Computed values

crystal & space group & theory & result \\
\hline
YPdIn & Pnma & DFT-PBE & formation energy -0.80 eV per atom \\
Ba$_2$GdCu$_3$O$_7$ & Pmmm & DFT-r2SCAN & density 7.04 g/cm³; energy above competing phases 1 meV/atom; cohesive energy 5.08 eV/atom; states at Fermi level 0.20 per eV per atom \\